Calculated properties

Zr₃Ni₄Si₄ (space group Immm) by r2SCAN => color coordinate L* 75, CIELAB a* 0.00, CIELAB b* (+ yellow, − blue) 2, C* 2
Na2NpN3 (space group C2/m) by r2SCAN => average Bader volume of Na 8.8 Å^3, average Bader volume of Np 14.8 Å^3, average Bader volume of N 17.2 Å^3
LaMg₉Pd₂ (space group I4₁/amd) by r2SCAN => λ at the reflectance dip 410 nm, reflectivity at the dip 56 %
Na2ErSbTe4 (space group P2/m) by r2SCAN+rVV10 shifted to the HSE06 gap (remark: 4f levels left out) => theoretical offset of the absorption onset above the band gap 0.45 eV, direct absorption onset at α = 10 μm⁻¹ 2.17 eV, direct optical absorption coefficient α at λ = 589 nm 6.1 per μm, ideal PCE at 0.5 μm absorber thickness (direct transitions only) 19.3 %
Ba₂In₃Bi₄ (space group Cmce) by r2SCAN+rVV10 => Ba 5p orbital occupancy per atom 6.0, centroid of the occupied Ba 5p PDOS (EF = 0) -14.44 eV, In 5s orbital occupancy per atom 1.4, centroid of the occupied In 5s PDOS (EF = 0) -5.28 eV, In 5p orbital occupancy per atom 1.9, Bi 6s orbital occupancy per atom 1.8
CsAgCu₂Br₄ (space group I222) by r2SCAN+rVV10 => energy above the convex hull 57 meV atom⁻¹, atomisation energy per atom 3.02 eV per atom, density 4.58 g/cc
Nb₅VRh₂ (space group P4̄m2) by r2SCAN => interband part of Im ε(ω) at a photon energy of 3 eV 17, interband part of Im ε(ω) at a photon energy of 5 eV 13
Tl₂AgGeCl₅ (space group Cmc2₁) by r2SCAN+rVV10 => Tl 6s orbital occupancy per atom 1.9, band center ε_6s − E_VBM of occupied Tl states -3.49 eV, Tl 6p orbital occupancy per atom 0.8, Ag 4d orbital occupancy per atom 9.9, band center ε_4d − E_VBM of occupied Ag states -1.90 eV, Ge 4s orbital occupancy per atom 1.9
LaBi₃S₆ (space group P2₁/m) by r2SCAN+rVV10 => shear elastic modulus 20.2 GPa, elastic modulus 53.0 GPa, Poisson's ratio 0.31, density 6.13 g/cc, bulk modulus (K) 46.1 GPa, universal elastic anisotropy index 0.87
Ir₃Ga (space group Imm2) by r2SCAN => average Bader volume of Ir 15.6 Å^3, average Bader volume of Ga 9.9 Å^3
CaAgSb (space group Pnma), 121Sb Mössbauer effect by r2SCAN => antimony isomer shift referenced to InSb 1.50 mm/s, Sb quadrupole coupling constant -6.90 mm/s, Vzz at the Sb nucleus 15.7 ×10²¹ V/m², asymmetry parameter of the electric field gradient at Sb 0.62
Mg₂Rh₄AlSi (space group P4/mmm) by r2SCAN (remark: metallic, and in good metals electrons carry most of the heat) => electronic contribution to the thermal conductivity at 300 K (Wiedemann–Franz law) 220 W m-1 K-1, K/G 1.82, longitudinal speed of sound 6.38 km/s, vt 3.59 km/s, average speed of sound 4.00 km/s, Debye temperature θD 500 K, minimum lattice thermal conductivity κ_min 1.3 W m-1 K-1